We ran DFT (PBEsol) on O6 Pb2 Sn1 Ti1 (space group I4mm) and found that its E_f is -1.94 eV per atom.

When B3 In1 N4 (space group Imm2) is calculated with DFT-LDA (remark: doubtful: it includes the strain energy of another functional's geometry), the E_f is -0.50 eV per atom.

We ran DFT (PBEsol) on NbWSe4 (space group Cmmm) and found that its E_f is -0.39 eV per atom.

We ran SevenNet-0 (machine-learned potential) on ordered CsBa1.5Sr1.5 (space group R3m) and found that its E_f is 0.15 eV per atom.

We ran r2SCAN meta-GGA on ordered Ta0.75Nb0.25Ru (space group Pmmm) and found that its E_f is -0.34 eV per atom.

We ran PET-OMat-S (machine-learned potential) on Fe1 Nb1 Sb1 (space group F-43m) and found that its E_f is -0.33 eV per atom.

We ran DFT (PBEsol) on LaYLu2O6 (space group P4/mmm) and found that its E_f is -3.02 eV per atom.

We ran DFT (PBEsol) on Ir1 O6 Pb2 Sr1 (space group Fm-3m) and found that its E_f is -1.26 eV per atom.

When LiCdO2 (space group R-3m) is calculated with DFT (PBEsol), the E_f is -1.07 eV per atom.

When Li1 O3 Ta1 (space group Cmcm) is calculated with DFT (PBE) (remark: doubtful: it includes the strain energy of another functional's geometry), the E_f is -2.56 eV per atom. Measurements on Li1 O3 Ta1 (hexagonal, R3c) find a formation enthalpy of -1419.2 kJ/mol, or -2.9418 eV/atom (298 K).

When NiIn2 (space group I4/mcm) is calculated with DFT (PBEsol) (remark: doubtful: it includes the strain energy of another functional's geometry), the E_f is -0.15 eV per atom.

When In2AlAs3 (space group P3m1) is calculated with DFT (PBEsol), the E_f is -0.25 eV per atom.

When TiReS4 (space group P-6m2) is calculated with rev-vdW-DF2, the E_f is -0.88 eV per atom.

We ran DFT-LDA on Mo1 Re1 S8 Sn2 (space group P3m1) (remark: doubtful: it includes the strain energy of another functional's geometry) and found that its E_f is -0.42 eV per atom.

When Al4 B1 N6 Y1 (space group P3m1) is calculated with MACE-MPA-0 (machine-learned potential), the E_f is -1.05 eV per atom.

We ran rSCAN on Zr3C2 (space group P63/mmc) (remark: doubtful: it includes the strain energy of another functional's geometry) and found that its E_f is -0.89 eV per atom.

We ran DFT (PBE) on Sn2Sc2Se5 (space group Cm) and found that its E_f is -1.07 eV per atom.

When As1 B5 Sb4 (space group R3m) is calculated with DFT (PBEsol), the E_f is 0.33 eV per atom.

We ran DFT-LDA on Ga10 Ni2 Sc1 Y1 (space group Pmmm) and found that its E_f is -0.53 eV per atom.

We ran DFT (PBE) on KLaBi (space group I4/mmm) and found that its E_f is -0.55 eV per atom.

We ran PET-OMat-S (machine-learned potential) on In2AlP2Sb (space group I4mm) and found that its E_f is 0.00 eV per atom.

When Al5 B1 P6 (space group Cm) is calculated with rSCAN (remark: doubtful: it includes the strain energy of another functional's geometry), the E_f is -0.59 eV per atom.

We ran SCAN on Ga1 O3 Sc1 (space group R3c) (remark: doubtful: it includes the strain energy of another functional's geometry) and found that its E_f is -2.96 eV per atom.

When ordered Ga1.5Al0.5O3 (space group R3) is calculated with DFT (PBE) (remark: doubtful: it includes the strain energy of another functional's geometry), the E_f is -2.06 eV per atom.

When CoP (space group P63/mmc) is calculated with DFT (PBEsol), the E_f is -0.60 eV per atom. Experiment gives CoP (Pnma) a formation enthalpy of -34 kcal/mol (298 K).

We ran PW91 on ordered ZrNiGe1.5Si0.5 (space group Pm) (remark: doubtful: it includes the strain energy of another functional's geometry) and found that its E_f is -0.42 eV per atom.

When Ba2 O6 Pb1 Zr1 (space group Fm-3m) is calculated with DFT (PBE), the E_f is -2.50 eV per atom.

We ran SevenNet-l3i5+D3(BJ) (machine-learned potential) on La5 O9 Sc1 (space group R3) and found that its E_f is -3.50 eV per atom.

When ordered NbS0.5SeTe0.5 (space group P3m1) (19% unlike-species pairs, P3m1 ordering) is calculated with rev-vdW-DF2, the E_f is -0.83 eV per atom.

When SnSiO4 (space group C2221) is calculated with r2SCAN meta-GGA (remark: doubtful: it includes the strain energy of another functional's geometry), the E_f is -2.23 eV per atom.

When Mg1 S3 Se3 Zn5 (space group P3m1) is calculated with TPSS (remark: doubtful: it includes the strain energy of another functional's geometry), the E_f is -0.84 eV per atom.

We ran PBE+D3(BJ) on Ag1 Br4 In1 (space group P3m1) and found that its E_f is -0.62 eV per atom.